Calculated properties

With PBE+D3, we obtain for monoclinic Bi₃SbSe₂STe₃ (Cm) a formation energy per atom of -0.26 eV atom⁻¹.
With DFT-PBEsol, we obtain for molybdenum incorporated on the cobalt sublattice in cubic ZrCo₂ (Fd3̄m) (25% Mo doping) a cell length a of 7.014 Å, a mean dopant–neighbour distance over the 6 closest atoms of 2.442 Å and a relative variation of the volume per atom of 9.157 %.